{"compound": "interstitially incorporated O close to where an amorphous Al₂O₃ film meets bixbyite-phase In₂O₃(001)", "system": "0.0 Å into the amorphous Al2O3 from interface 2, bonded to 1 Al + 1 In + 1 O at charge +2, bonded to 4 In at charge -2", "method": "HSE06", "remark": "one site in one model; a metastable level; the defect moves or rebonds away from this site; its depth differs with its charge; this method missed its lab check", "vertical level above valence band of bixbyite In2O3 (charge -1 to -2) [eV]": 3.72, "relaxation energy after the vertical transition (charge -1 to -2) [eV]": 1.56, "mass-weighted displacement ΔQ between the charge states (-1/-2) [amu^½ Å]": 3.9}